When luzonite Cu3AsS4 is calculated with r2SCAN, the S NQCC (absolute value) is 31.4 MHz and the position of the highest-frequency peak in the sulfur NQR spectrum is 15.7 MHz.
We ran r2SCAN on In4Ag3MgBa2 (space group P-4m2) and found that its calculated energy gap is 0.0 eV.